Computed values

- AlInSb2 [P-4m2, #115], under uniaxial strain of +1.5% in the [001] direction: DFT (LDA) avg. transverse strain ε_T -0.507 %
- Ti4PdPt3Sn4 [P-43m, #215]: PET-MAD-S 1.6 (machine-learned potential) E_f -0.85 eV/atom
- SnCdSSe [R3m, #160], fixed SnGeSSe cell: PET-OMAD-S (machine-learned potential) lowest zone-center optical phonon frequency (negative if imaginary) 74.88 cm-1
- MgSn2O3, isolated sheet, uniaxial strain ε_xx = +4%, x ∥ shortest lattice vector: DFT (r2SCAN) (remark: doubtful) m_h* (harmonic average over directions) 8.363 mₑ
- GaSBr [Pmmn, #59]: PBE+D3(BJ) bulk elastic modulus 27 GPa
- antiperovskite Ti3AlN, under 6 GPa pressure: PBEsol+U lowest zone-center optical phonon frequency (negative if imaginary) 175.3 cm-1
- TaNbN2 [P-6, #174]: DFT (PBEsol) E_f -1.37 eV/atom
- Cs2LiInF6 [Fm-3m, #225]: HSE06@PBE calculated band gap 7.42 eV
- wurtzite SiC, under uniaxial strain of -0.75% in the [11-20] direction: WC electron effective mass m* 0.35 mₑ; vs experiment: unstrained SiC (α, wurtzite, P63mc): electron mass = 0.6 m_e
- CrTaS4 [Cmmm, #65]: SevenNet-l3i5 (machine-learned potential) average volume per atom 18.6 Å³/atom
- Mg3Cd3S5Se [P3m1, #156]: PET-OMat-S (machine-learned potential) E_f -1.01 eV/atom
- Ag2In [Cm, #8], (001) biaxial strain, ε = +2.4%: MACE-MPA-0 (machine-learned potential) (remark: doubtful) average volume per atom 19.4 Å³/atom